First-principles data

formula  space group  case  theory  VBM depth below vacuum (semi-local functional) [eV]  electron affinity at the semilocal level [eV]
Zn2ScO2N  P-3m1  (10-10) surface  r²SCAN+rVV10  4.18  3.10